DFT results

Q: What does DFT (PBE) give for CsFeCrO4 in P31c?
A: The net magnetic moment is 0.43 μB/atom.

Q: What does DFT (PBE) give for Ga5Mg2 in I4/mmm?
A: The net magnetic moment is 0.00 μB/atom.

Q: What does r2SCAN meta-GGA give for Li4O5Se in I4?
A: The net magnetic moment is 0.00 μB/atom.

Q: What does r2SCAN+rVV10 give for Br8HfTh in C2?
A: The calculated band gap is 2.50 eV.

Q: What does r2SCAN linear response, Monte Carlo give for alpha-Fe2O3 in R-3c?
A: The Néel temperature by linear response is 1104 K.
Measurements on it find a Néel temperature of 950 K (hematite (α)).

Task: estimate the r2SCAN meta-GGA result for Lu2MgS4 thiospinel.
Answer: energy of hydrolysis to H2S -0.61 eV per H₂O

Q: What does HSE06 hybrid DFT give for F6HgK2Pd in Fm-3m?
A: The formation energy is -2.02 eV/atom.

Q: What does r2SCAN meta-GGA give for Al3Re3Ru2V2 in P4mm (no spin)?
A: The shear modulus is 137 GPa and the Young's modulus is 347 GPa.

Q: What does r2SCAN+rVV10 give for YOCl in P213?
A: The density is 4.33 g/cm³, the energy above competing phases is 100 meV/atom and the cohesive energy is 6.24 eV/atom.

Task: estimate the TASK result for Na2CdCl4 in Imma.
Answer: calculated excess of the least direct gap over the band gap in TASK 0.00 eV

Task: estimate the DFT (PBEsol) result for FeGe3V4 in P-31m.
Answer: formation energy -0.31 eV/atom

Q: What does HSE06 hybrid DFT give for Mg2PoTe in Pbam?
A: The calculated band gap is 2.49 eV.

Q: What does r2SCAN meta-GGA give for Cs2MgMn2Te4 in P4_2/nnm?
A: The volume is 36.5 Å³/atom.

Q: What does r2SCAN meta-GGA give for Li2CuFeO4 in I-4m2?
A: The net magnetic moment is 0.00 μB/atom.

Q: What does r2SCAN meta-GGA give for InLa3 in Pmmn?
A: The density is 6.77 g/cm³, the cohesive energy is 3.92 eV/atom and the states at Fermi level is 1.186 per eV per atom.

Q: What does r2SCAN meta-GGA give for HLiMn2S2 in I-4m2?
A: The formation energy is -0.85 eV/atom.

Q: What does r2SCAN meta-GGA give for B15Ta4 in P-6m2?
A: The formation energy is -0.35 eV/atom.

Task: estimate the HSE06 hybrid DFT result for Cu2Be3S4 in P-4m2.
Answer: calculated least direct gap 3.07 eV

Task: estimate the HSE06 hybrid DFT result for Br3CsSr in I4/mcm.
Answer: calculated least direct gap 5.72 eV

Task: estimate the r2SCAN+rVV10 result for CuFeI4 in I-4.
Answer: spin polarisation of a current along its best direction 0.0 %, largest altermagnetic splitting 0.00 eV and mean altermagnetic splitting 0.000 eV

Q: What does r2SCAN meta-GGA give for O6PtSn2 in Pnnm (no spin)?
A: The calculated least direct gap is 2.40 eV.

Q: What does r2SCAN meta-GGA give for KPt2Si2 in I4/mmm (no spin)?
A: The density is 8.45 g/cm³, the cohesive energy is 4.84 eV/atom and the states at Fermi level is 0.41 per eV per atom.

Task: estimate the r2SCAN meta-GGA result for O3PbV in P4/nmm.
Answer: density 6.61 g/cm³, energy above competing phases 159 meV/atom, cohesive energy 5.20 eV/atom and states at Fermi level 0.30 per eV per atom

Task: estimate the r2SCAN meta-GGA result for KBaTe4 in P4/nbm.
Answer: volume 39.5 Å³/atom

Task: estimate the HSE06 hybrid DFT result for As3Li3Sc2 in R-3m.
Answer: calculated band gap 0.00 eV

Q: What does r2SCAN meta-GGA give for KNbSiO5 in P-3m1?
A: The volume is 14.5 Å³/atom.

Task: estimate the r2SCAN meta-GGA result for V4FeB2P in I4/mcm.
Answer: net magnetic moment 0.00 μB/atom

Task: estimate the r2SCAN meta-GGA result for Ge2Pt2Rb in I4/mmm.
Answer: formation energy -0.48 eV/atom

Q: What does HSE06 hybrid DFT give for Ba2GeHfO6 in Fm-3m?
A: The calculated least direct gap is 5.96 eV, the calculated band gap with spin-orbit coupling is 5.90 eV, the density is 7.92 g/cm³ and the energy above competing phases is 72 meV/atom.

Task: estimate the r2SCAN+rVV10 result for ordered BiBr0.5Cl0.5 in C2/m.
Answer: formation energy -0.57 eV/atom

Q: What does r2SCAN meta-GGA give for KS2Ti in R-3m?
A: The formation energy is -1.59 eV/atom.

Task: estimate the r2SCAN+U result for brannerite-type O6V2Zn.
Answer: density 4.37 g/cm³ and energy above competing phases 1 meV/atom
In experiments on O6V2Zn (C2), the density is 4350 kg/m³.